Formula	Space group	Method	Result
Ta2V3Si	R-3m	r2SCAN	electric field gradient (EFG) V_zz at tantalum nuclei -8.22 ×10²¹ V/m²; tantalum electric field gradient (EFG) asymmetry parameter 0.00; unsigned quadrupole coupling constant (QCC) of Ta 630 MHz; highest-frequency Ta NQR line 135 MHz; electric field gradient (EFG) V_zz at vanadium nuclei 1.59 ×10²¹ V/m²; vanadium electric field gradient (EFG) asymmetry parameter 0.06
CH5NaO6P2	#14	r2SCAN+rVV10	incompressibility 28 GPa
Li8OBr3Cl3	#166	r2SCAN	mean Bader basin volume V_Bader of Li 3.7 Å^3; mean Bader basin volume V_Bader of O 20.4 Å^3; mean Bader basin volume V_Bader of Br 37.3 Å^3; mean Bader basin volume V_Bader of Cl 33.1 Å^3
Zr3CoRh2	#65	r2SCAN	V/N 17 Å³/atom